| formula | system | method | remark | result |
|---|---|---|---|---|
| the asymmetric 96° grain boundary (3 -2 5)/(-4 1 -5) in MnP-type NiSi | - | PBEsol + Landauer transport | the same calculation in r2SCAN missed its lab check on pure metals' clean boundaries; a lower structure may exist; may not be converged | specific resistance 2.03 fΩ m²; mean electron reflection probability (incident from the (3 -2 5) grain) 54.8 %; mean electron reflection probability (incident from the (-4 1 -5) grain) 56.2 %; Landauer conductance per area 0.2737 ×10¹⁵ S/m² |
| symmetric tilt grain boundary (307)[010] of C11b-type WSi2 | - | PBEsol+SOC + Landauer transport | the same calculation in r2SCAN missed its lab check on pure metals' clean boundaries; sensitive to the cell, as the crystal has few channels | specific resistance 7.52 fΩ m²; mean electron reflection probability 55.3 %; Landauer conductance per area 0.07349 ×10¹⁵ S/m² |
| the C54 TiSi2(001) / 4 atomic planes of hcp Ti(0001) / C54 TiSi2(001) junction | listed from the bottom up, matched at 7:19:7 surface cells, strained by up to 1.2%, each crystal's close-packed rows turned from the last one's by 11° then 11°, with a the shortest axis and c the longest | r2SCAN + Landauer transport | this method missed its lab check on sharp joins of pure metals; an idealized interface; a lower structure may exist | specific resistance 4.25 fΩ m²; mean electron reflection probability 69.3 %; Landauer conductance per area 0.1630 ×10¹⁵ S/m² |
| Sc substituting for Al at the asymmetric 35.4° grain boundary (1 -4 1)/(-11 -4 5) (Σ27) in L12 Al3Sc | lowest-energy of the configurations sampled, 1.88 antisite atoms nm⁻² | LAK + Landauer transport | the same calculation in r2SCAN missed its lab check on pure metals' clean boundaries | specific resistance 1.87 fΩ m²; mean electron reflection probability (incident from the (1 -4 1) grain) 52.2 %; mean electron reflection probability (incident from the (-11 -4 5) grain) 51.0 %; Landauer conductance per area 0.2756 ×10¹⁵ S/m² |
| Σ73 (11 5 0)[001] symmetric tilt grain boundary in bcc W | - | LAK + Landauer transport | the same calculation in r2SCAN missed its lab check | specific resistance 1.52 fΩ m²; mean electron reflection probability 53.4 %; Landauer conductance per area 0.3511 ×10¹⁵ S/m² |
| symmetric tilt grain boundary (107)[010] of C11b-type MoSi2 | - | PBEsol + Landauer transport | the same calculation in r2SCAN missed its lab check on pure metals' clean boundaries; sensitive to the cell, as the crystal has few channels | specific resistance 9.01 fΩ m²; mean electron reflection probability 57.7 %; Landauer conductance per area 0.06407 ×10¹⁵ S/m² |
| 37° (-4 -3 5)/(-1 0 1) asymmetric grain boundary in θ-CuAl2 | - | r2SCAN + Landauer transport | this method missed its lab check on pure metals' clean boundaries; a lower structure may exist; a form of nearly equal energy has another resistance | specific resistance 0.637 fΩ m²; mean electron reflection probability (incident from the (-4 -3 5) grain) 38.2 %; mean electron reflection probability (incident from the (-1 0 1) grain) 38.5 %; Landauer conductance per area 0.6031 ×10¹⁵ S/m² |
| Σ9(114)[1-10] STGB in an fcc rhodium bicrystal | - | PBEsol + Landauer transport | the same calculation in r2SCAN missed its lab check | specific resistance 0.418 fΩ m²; mean electron reflection probability 49.6 %; Landauer conductance per area 1.187 ×10¹⁵ S/m² |
| the Σ7 (111) twist grain boundary in fcc Cu | - | PBEsol + Landauer transport | the same calculation in r2SCAN missed its lab check | specific resistance 0.105 fΩ m²; mean electron reflection probability 10.5 %; Landauer conductance per area 0.9978 ×10¹⁵ S/m² |
| the Σ21 (541)[-111] symmetric tilt grain boundary in fcc Ir | - | PBEsol + Landauer transport | the same calculation in r2SCAN missed its lab check | specific resistance 0.434 fΩ m²; mean electron reflection probability 46.9 %; Landauer conductance per area 1.079 ×10¹⁵ S/m² |
| Σ21 (4-21)[11-2] symmetric tilt grain boundary in fluorite NiSi2 | - | PBEsol + Landauer transport | the same calculation in r2SCAN missed its lab check on pure metals' clean boundaries | specific resistance 2.84 fΩ m²; mean electron reflection probability 62.3 %; Landauer conductance per area 0.2195 ×10¹⁵ S/m² |
| the Σ19 (532)[-111] symmetric tilt grain boundary in fcc Ag | - | LAK + Landauer transport | the same calculation in r2SCAN missed its lab check | specific resistance 0.173 fΩ m²; mean electron reflection probability 13.2 %; Landauer conductance per area 0.7611 ×10¹⁵ S/m² |
| fcc Rh(111)/CsCl-type RuSi(110) interface | lowest layer listed first, 15 and 8 surface cells matched, strain within 1.1%, close-packed rows parallel | r2SCAN + Landauer transport | this method missed its lab check on sharp joins of pure metals; an idealized interface; it has moments that may be an artifact | specific resistance 3.46 fΩ m²; mean electron reflection probability (incident from the lower Rh) 90.8 %; mean electron reflection probability (incident from the upper RuSi) 49.2 %; Landauer conductance per area 0.2022 ×10¹⁵ S/m² |
| bcc Mo(110) / C2/m Al8Mo3(010) junction | written bottom/top, 26:2 surface unit cells matched, mismatch strain up to 1.5%, each crystal twisted by 16° from the previous one (close-packed rows) | PBEsol + Landauer transport | the same calculation in r2SCAN missed its lab check on sharp joins of pure metals; an idealized interface; sensitive to the cell, as the crystal has few channels | specific resistance 47.7 fΩ m²; mean electron reflection probability (incident from the lower Mo) 98.8 %; mean electron reflection probability (incident from the upper Al8Mo3) 40.3 %; Landauer conductance per area 0.01460 ×10¹⁵ S/m² |
| junction of two B20-phase CoSi(001) electrodes separated by a layer of O with an areal density of 28.6 atoms nm⁻² | from bottom to top, no twist between close-packed directions | r2SCAN + Landauer transport | this method missed its lab check on sharp joins of pure metals; an idealized interface; may not be converged; sensitive to the cell, as the crystal has few channels; tunneling, so only an order of magnitude; a lower structure may exist | specific resistance 33000 fΩ m²; mean electron reflection probability 100 %; Landauer conductance per area 3.03e-05 ×10¹⁵ S/m² |
| the Si-terminated fluorite CoSi2(111) / Si-terminated fluorite NiSi2(111) junction | listed from the bottom up, strained by up to 0.7%, close-packed rows parallel | PBEsol + Landauer transport | the same calculation in r2SCAN missed its lab check on sharp joins of pure metals; an idealized interface | specific resistance 2.01 fΩ m²; mean electron reflection probability (incident from the lower CoSi2) 64.8 %; mean electron reflection probability (incident from the upper NiSi2) 53.1 %; Landauer conductance per area 0.2940 ×10¹⁵ S/m² |